C13H9BrN2 (P-1, #2) by r2SCAN+rVV10 => CBM effective mass 1.00 m_0
Co2CrTi3P6O24 (R3, #146) by r2SCAN+U => CBM effective mass 33.00 m_0
LiNd4AgO8 (Cmmm) by r2SCAN => CBM effective mass 1.20 m_0
C10H8FNO2S (P-1, #2) by r2SCAN+rVV10 => CBM effective mass 6.80 m_0
ordered ScBr1.5Cl0.5 (C2/m, #12) by r2SCAN+rVV10 => CBM effective mass 2.40 m_0
ZrPdF6 (Fm-3m, #225) by r2SCAN => CBM effective mass 32.00 m_0
CaMgBr4 (C2/m) by r2SCAN+rVV10 => CBM effective mass 0.40 m_0
half-Heusler CoHfSb (F-43m, #216) by r2SCAN => CBM effective mass 1.30 m_0
TlPdS2O8 (P-1, #2) by r2SCAN => CBM effective mass 20.00 m_0
GaCl2 (Pnna, #52) by r2SCAN+rVV10 => CBM effective mass 0.95 m_0
ThAg2Cs2S4 (C2/m, #12) by r2SCAN+rVV10 => CBM effective mass 0.75 m_0
PmH2Br (P-3m1, #164) by r2SCAN+rVV10 => CBM effective mass 0.90 m_0
WAgSbO6 (P-31c, #163) by r2SCAN => CBM effective mass 0.68 m_0
CaZnMn(AsO4)2(OH)·H2O (P1, #1) by r2SCAN+U => CBM effective mass 34.00 m_0
Al2TeSe2 (I4_1md, #109) by r2SCAN+rVV10 => CBM effective mass 0.45 m_0
ZnBaOSe (P3m1, #156) by r2SCAN => CBM effective mass 0.22 m_0